orthorhombic BaSn2O3 (space group Pca2_1, #29), neutral O vacancy defect (site 3 of 3), vs. pure elements, 24 atoms/cell
functional: TM
remark: doubtful: it includes the strain energy of another functional's geometry
E_f: 4.0 eV

Mn2PAs (space group Pmn21), neutral As vacancy, 32-atom cell, from the pure elements
functional: r2SCAN
remark: doubtful: it includes the strain energy of another functional's geometry
E_f: 1.6 eV

rhombohedral Mg3Zn4S5Se2 (space group R3m, #160), neutral Cu interstitial, vs. pure elements, 42 atoms/cell
functional: PBEsol
E_f: 2.6 eV

RuRh2Pt6 (space group C2/m), neutral Ru vacancy, 36-atom cell, from the pure elements
functional: HSE06
remark: doubtful: it includes the strain energy of another functional's geometry
E_f: 0.7 eV

monoclinic GaAl4B3N8 (space group Cm, #8), neutral Al vacancy defect (site 3 of 4), vs. pure elements, 48 atoms/cell
functional: PBEsol
remark: doubtful: the cell isn't fully relaxed
E_f: 8.6 eV

Sc3HfSn2C2 (space group P3m1), neutral Sc-on-Hf antisite, 32-atom cell, from the pure elements
functional: HSE06
remark: doubtful: it includes the strain energy of another functional's geometry
E_f: 0.1 eV

tetragonal Rh2CoAl4 (space group P4/mmm, #123), neutral Rh antisite on the Co site, vs. pure elements, 28 atoms/cell
functional: PET-OMat-S (machine-learned potential)
E_f: -1.0 eV

trigonal ordered Hg0.25Zn0.75S0.25Te0.75 (space group P3m1, #156), neutral Zn antisite on the Te site (next to 4 Zn), vs. pure elements, 32 atoms/cell
functional: PBEsol
remark: doubtful
E_f: 3.1 eV